Computed values

Mg2ZnAl in No. 99 by WC (remark: doubtful: it includes the strain energy of another functional's geometry) → energy relative to the P63/mmc structure -32.26 meV/atom